First-principles data

When substitutional Pt on the Si site at a perfect screw dislocation in cubic Si (space group Fd-3m) (Burgers vector 1/2⟨110⟩, line along ⟨110⟩, core structure: glide set, reconstructed with a double period, one defect per 15.4 Å of line) is calculated with r2SCAN meta-GGA (remark: this method missed its lab check), the defect–dislocation binding energy for q = 0, positive for attraction is 1.51 eV.